Computed values

transition-state theory on RPBE with r2SCAN+rVV10's prefactor gives a single N adatom on Cu(100) (remark: the same calculation in r2SCAN+rVV10 missed its lab check on barriers) a site-to-site jump frequency per path along the easiest direction at 25 °C of 4.4e-12 s⁻¹, a site-to-site jump frequency per path along the easiest direction at 100 °C of 3.4e-07 s⁻¹, a site-to-site jump frequency per path along the easiest direction at 250 °C of 0.12 s⁻¹ and a site-to-site jump frequency per path along the easiest direction at 400 °C of 150 s⁻¹.
r2SCAN with spin–orbit coupling gives Ta₅N₆ (space group P6₃/mcm) (after r2SCAN structural relaxation) a G/A (ballistic) across (0001) of 0.460 ×10¹⁵ S/m², a G/A (ballistic) across (10-10) of 0.343 ×10¹⁵ S/m², a G/A (ballistic) across (11-20) of 0.340 ×10¹⁵ S/m² and a G/A (ballistic) across (10-11) of 0.380 ×10¹⁵ S/m².
r2SCAN meta-GGA predicts that interstitial P (Pᵢ) in niobium disilicide (space group P6₂22) has a defect relaxation volume (243-site supercell) of 15.6 Å^3, a d_min(defect–Si) of 2.24 Å and a Bader charge of the P defect atom of -2.12 e.
ωB97M(2)//PBE0-D3(BJ) predicts that the gas-phase reaction Ni(hfac)2 → Ni(hfac) + hfac (hfac: hexafluoroacetylacetonato) (remark: not checked against measurements; a ground state's spin is unsure) has a reaction enthalpy for bond cleavage at 298 K of 345.1 kJ mol⁻¹.
optB88-vdW on rev-vdW-DF2 geometries predicts that an ordered monolayer of the sulfonic acid C4H10O3S (R-SO3H → RSO3* + H*, R = butyl, H* on a surface anion) on bare monoclinic HfO2(001) (3.79 molecules per nm², 1 per cell) (remark: not checked against measurements) has a SAM formation energy per molecule vs the unfunctionalized surface and gas-phase precursor (negative if exothermic) of -3.35 eV.
B2GP-PLYP-D3(BJ)//ωB97X-D3(BJ) gives the gas-phase dissociative ionization e⁻ + SnMe(OH)3 → SnMe(OH)2⁺ + OH + 2 e⁻ (remark: not checked against measurements) a reaction threshold energy from thermochemistry at 0 K of 11.09 eV.
r2SCAN+rVV10 gives W-doped polar orthorhombic (Pca2_1) Hf₀.₅Zr₀.₅O₂ with W on 12.5% of the cation sites and compensating vacancies on 6.25% of the cation sites (zero stress, single Zr₁₄Hf₁₂W₄O₆₄ SQS, homogeneous polarization switching via Pbcm, O ions crossing the cation planes) (remark: not checked against measurements; the polar phase is strongly distorted; the band's highest image may be no saddle) a polarisation switching barrier of 184.5 meV per formula unit.
PBEsol ΔSCF on r2SCAN geometries predicts that the vacancy-Ge pair (V_O–Ge_Zr) in baddeleyite (zirconia) (charge 0, on the O site with 3 Zr at 2.05 to 2.16 Å, atom: Zr with 6 O at 2.02 to 2.17 Å, 2.2 Å from the defect) (remark: such values missed their lab check, which had only other elements) has a Zr 3d binding energy shift with respect to the pristine bulk of 0.21 eV.
ωB97M-V//ωB97X-D3(BJ) predicts that the gas-phase ion-pair formation e⁻ + Ag(dmae) → Ag⁻ + dmae⁺ (rearranged) + e⁻ (dmae: 2-dimethylaminoethoxo) (remark: not checked against measurements) has a reaction threshold energy from thermochemistry at 0 K of 6.03 eV.
rev-vdW-DF2//r2SCAN+rVV10 gives the reaction OH* + EtOH → OEt* + H2O (EtOH = ethanol) on a-WO₃ with 4.1 OH/nm² (W native oxide model) (1.46 nm² of surface per supercell) (remark: not checked against measurements; one patch of a glass that a learned potential made) an overall reaction energy, separated reactants to separated products of -0.17 eV.
HSE06 ΔSCF on r2SCAN+rVV10 geometries gives a C atom (in C7H5O2Ru; bonded to O and Ru; one of 2 alike) of the adsorbed product of the step O-H* + RuCpEt(CO)2 → O-Ru(C5H5)(CO)2* + C2H6 on (101)-oriented α-cristobalite SiO₂ with a single-silanol surface concentration of 4.9 × 10¹⁴ cm⁻² (at a coverage of 0.61/nm²) (remark: not checked against measurements; the product may have lower forms) a core-level C 1s binding-energy shift (relative to C bonded to O and Ru in gaseous RuCpEt(CO)2) of 0.90 eV.
LAK on r2SCAN+rVV10 geometries gives 2H-WSe2 (P63/mmc) with Nb on 3.12% of the W sites (5.0×10²⁰ cm⁻³) (bulk layered crystal, periodic array of neutral dopants, at the undoped r2SCAN+rVV10 lattice, no spin-orbit coupling) (remark: the same calculation in HSE06 missed its lab check; the sampled k-points may miss some valleys) a m*h,opt of the undoped host at matched carrier density with jellium compensation of 0.838 m0 and an unscreened free-carrier plasma energy of the dopant-free host under p-type jellium doping to the same carrier concentration of 0.910 eV.